Calculated properties

Formula  Symmetry  Case  Method  Calculated electronic band gap [eV]  measured
GeSi  P2_1/m  (001)-plane biaxial strain: -2%  GGA-PBE  0.23  Si0.5Ge0.5 (alloy, amorphous): optical gap 1.43 eV (film, hydrogenated a-Si,Ge:H, about 50 at.% Ge, magnetron sputtered, Tauc plot)
Cd3MgSn2O8  Pm  -  PBE0@PBE  3.13  -
calcite-type gallium orthoborate  R-3c  -  HSE06@PBE  6.04  -
Bi2Te3-type indium sesquitelluride  R-3m  -  HSEsol  0.00  In2Te3 (F-43m): band gap 1.04 eV (298 K, indirect)
As2TaW  Pmm2  ε = -1.5% along [001], all other strain components zero  GGA-PBEsol  0.00  -
Al4InSb5  Cm  -  r²SCAN  1.36  -
MoTe4W  P-6m2  (0001)-plane biaxial strain: -1%  HSE06@PBE  1.08  -
HfPtSe6Ti  P3m1  (0001) biaxial strain, ε∥ = +4.5%, ε⊥ = 0  vdW-DF  0.00  -